compound; system; theory; remark; E_ads = E(surface + reactant) − E(surface) − E(reactant) [eV]; net energy change from isolated reactants to isolated products [eV]; energy of the adsorbed products relative to the separated reactants [eV]; desorption energy of the gas-phase product [eV]
α-cristobalite SiO2(101) with a surface chlorine density of 4.9 nm⁻²; "etch step (*O)SiCl3 + HF(g) → *OH + SiCl3F(g) (HF breaking the last Si-O back bond; once the site has reacted with 2 HCl), in-plane cell area of 1.63 nm²"; HSE06-D3(BJ)//r2SCAN+rVV10 with a CCSD(T) cluster correction; not checked against measurements; -0.21; 0.09; -0.34; 0.43